DFT results

Task: estimate the r2SCAN result for Mg4RuIrSi2 [P-6m2].
Answer: average net Bader charge per Mg atom 1.54 e, average net Bader charge per Ru atom -2.86 e, average net Bader charge per Ir atom -3.43 e and average net Bader charge per Si atom 0.06 e

Q: What does r2SCAN give for BaPt2Sn [Pmmn]?
A: The formation enthalpy is -0.82 eV/atom.

Q: What does r²SCAN+SOC give for C20H18N4O12S2 [P-1]?
A: The VB spin splitting is 0.00 meV, the valence-band spin-splitting constant is 0.00 eV Å, the spin-orbit-induced spin splitting in the conduction band is 0.00 meV and the spin-splitting coefficient α for conduction electrons is 0.00 eV Å.

Task: estimate the r2SCAN result for Zr2Cu [C2/m].
Answer: CIE L* 81, redness (a*) 3, CIE b* 1 and chroma in the CIE L*a*b* colour space 3